DFT-r2SCAN predicts that diffusion of the pair of substitutional Cl and a vacancy on Si sites along the Σ11 (113)[1-10] symmetric tilt grain boundary in fluorite NiSi2 (remark: not checked against measurements) has an energy of the defect at the boundary minus that of the same defect in bulk NiSi₂ of -1.02 eV.